With DFT-r2SCAN, we obtain for Sr2ScPt4Sn3 (P-4m2) a principal EFG component V_zz at the Sr site of 2.00 ×10²¹ V/m², an EFG asymmetry parameter η at the Sr site of 0.10, an unsigned quadrupole coupling constant (QCC) of Sr of 14.8 MHz, a highest nuclear quadrupole resonance frequency of strontium of 2.46 MHz, a principal EFG component V_zz at the Sc site of 2.95 ×10²¹ V/m² and an EFG asymmetry parameter η at the Sc site of 0.00. Calculations on BiInSeS₂ (No. 11) with r2SCAN+rVV10 yield a principal EFG component V_zz at the Bi site of 9.87 ×10²¹ V/m², an EFG asymmetry parameter η at the Bi site of 0.49, an unsigned quadrupole coupling constant (QCC) of Bi of 101 MHz, a highest nuclear quadrupole resonance frequency of bismuth of 16.4 MHz, a principal EFG component V_zz at the In site of -5.54 ×10²¹ V/m² and an EFG asymmetry parameter η at the In site of 0.99. With DFT-r2SCAN, we obtain for La₆RuRhPt₂ (No. 146) a principal EFG component V_zz at the Ru site of -2.67 ×10²¹ V/m², an EFG asymmetry parameter η at the Ru site of 0.00, an unsigned quadrupole coupling constant (QCC) of Ru of 29.7 MHz, a highest nuclear quadrupole resonance frequency of ruthenium of 8.92 MHz, a principal EFG component V_zz at the Rh site of -3.46 ×10²¹ V/m² and an EFG asymmetry parameter η at the Rh site of 0.00. With DFT-r2SCAN, we obtain for YCo₃Cu₂ (No. 191) a principal EFG component V_zz at the Cu site of -5.82 ×10²¹ V/m², an EFG asymmetry parameter η at the Cu site of 0.00, an unsigned quadrupole coupling constant (QCC) of Cu of 31.0 MHz and a highest nuclear quadrupole resonance frequency of copper of 15.5 MHz. Calculations on AgRh₂Te₄ (No. 227) with r2SCAN+rVV10 yield a principal EFG component V_zz at the Ag site of 0.00 ×10²¹ V/m², a principal EFG component V_zz at the Rh site of -2.70 ×10²¹ V/m², an EFG asymmetry parameter η at the Rh site of 0.00, a principal EFG component V_zz at the Te site of 2.56 ×10²¹ V/m² and an EFG asymmetry parameter η at the Te site of 0.00. With DFT-r2SCAN, we obtain for MgRhSi (P4/nmm) a principal EFG component V_zz at the Si site of -1.91 ×10²¹ V/m² and an EFG asymmetry parameter η at the Si site of 0.00. Calculations on Mg3[BPO4(OH)3]2·6H2O (P-1) with r2SCAN+rVV10 yield a principal EFG component V_zz at the B site of 0.47 ×10²¹ V/m², an EFG asymmetry parameter η at the B site of 0.33, an unsigned quadrupole coupling constant (QCC) of B of 0.459 MHz, a highest nuclear quadrupole resonance frequency of boron of 0.234 MHz, a principal EFG component V_zz at the P site of 3.10 ×10²¹ V/m² and an EFG asymmetry parameter η at the P site of 0.25. Calculations on C₄H₁₀O₂SSn (No. 62) with r2SCAN+rVV10 yield a principal EFG component V_zz at the Sn site of -39.7 ×10²¹ V/m², an EFG asymmetry parameter η at the Sn site of 0.84, a principal EFG component V_zz at the S site of -17.6 ×10²¹ V/m², an EFG asymmetry parameter η at the S site of 0.79, an unsigned quadrupole coupling constant (QCC) of S of 29.6 MHz and a highest nuclear quadrupole resonance frequency of sulfur of 16.3 MHz. With DFT-r2SCAN, we obtain for Hf2PTe (P63/mmc) a principal EFG component V_zz at the Hf site of 1.79 ×10²¹ V/m², an EFG asymmetry parameter η at the Hf site of 0.00, an unsigned quadrupole coupling constant (QCC) of Hf of 146 MHz, a highest nuclear quadrupole resonance frequency of hafnium of 31.3 MHz, a principal EFG component V_zz at the P site of 0.33 ×10²¹ V/m² and an EFG asymmetry parameter η at the P site of 0.00. With r2SCAN+rVV10, we obtain for C₈H₄Cl₁₂CuN₆ (No. 2) a principal EFG component V_zz at the Cu site of 3.27 ×10²¹ V/m², an EFG asymmetry parameter η at the Cu site of 0.42, an unsigned quadrupole coupling constant (QCC) of Cu of 17.4 MHz and a highest nuclear quadrupole resonance frequency of copper of 8.94 MHz. Calculations on Rb2Mn2C12O12·2H2O (P21/c) with r2SCAN+rVV10 yield a principal EFG component V_zz at the Rb site of 2.07 ×10²¹ V/m², an EFG asymmetry parameter η at the Rb site of 0.79, an unsigned quadrupole coupling constant (QCC) of Rb of 6.69 MHz, a highest nuclear quadrupole resonance frequency of rubidium of 3.68 MHz, a principal EFG component V_zz at the Mn site of 3.60 ×10²¹ V/m² and an EFG asymmetry parameter η at the Mn site of 0.60. Calculations on vlodavetsite (Ca₂Al(SO₄)₂ClF₂·4H₂O) with DFT-r2SCAN yield a principal EFG component V_zz at the Ca site of -0.29 ×10²¹ V/m², an EFG asymmetry parameter η at the Ca site of 0.00, an unsigned quadrupole coupling constant (QCC) of Ca of 0.289 MHz, a highest nuclear quadrupole resonance frequency of calcium of 0.062 MHz, a principal EFG component V_zz at the Al site of -1.13 ×10²¹ V/m² and an EFG asymmetry parameter η at the Al site of 0.00. Calculations on NaCu2UBr8 (P-1) with r2SCAN+U yield a principal EFG component V_zz at the Na site of -0.38 ×10²¹ V/m², an EFG asymmetry parameter η at the Na site of 0.39, an unsigned quadrupole coupling constant (QCC) of Na of 0.957 MHz, a highest nuclear quadrupole resonance frequency of sodium of 0.490 MHz, a principal EFG component V_zz at the Cu site of 9.67 ×10²¹ V/m² and an EFG asymmetry parameter η at the Cu site of 0.26. Calculations on Ba2YCu2CoO7 (Pmmm) with r2SCAN+U yield a principal EFG component V_zz at the Ba site of -7.98 ×10²¹ V/m², an EFG asymmetry parameter η at the Ba site of 0.75, an unsigned quadrupole coupling constant (QCC) of Ba of 45.5 MHz, a highest nuclear quadrupole resonance frequency of barium of 24.8 MHz, a principal EFG component V_zz at the Y site of -1.75 ×10²¹ V/m² and an EFG asymmetry parameter η at the Y site of 0.76. Calculations on silver chromium disulfide (AgCrS₂) (No. 166) with DFT-r2SCAN yield a principal EFG component V_zz at the Ag site of -21.1 ×10²¹ V/m², an EFG asymmetry parameter η at the Ag site of 0.00, a principal EFG component V_zz at the Cr site of 1.26 ×10²¹ V/m², an EFG asymmetry parameter η at the Cr site of 0.00, an unsigned quadrupole coupling constant (QCC) of Cr of 4.57 MHz and a highest nuclear quadrupole resonance frequency of chromium of 2.29 MHz. Calculations on Sr₂Pd₂Ag (No. 15) with DFT-r2SCAN yield a principal EFG component V_zz at the Sr site of 5.09 ×10²¹ V/m², an EFG asymmetry parameter η at the Sr site of 0.44, an unsigned quadrupole coupling constant (QCC) of Sr of 37.5 MHz, a highest nuclear quadrupole resonance frequency of strontium of 6.16 MHz, a principal EFG component V_zz at the Pd site of 11.8 ×10²¹ V/m² and an EFG asymmetry parameter η at the Pd site of 0.78.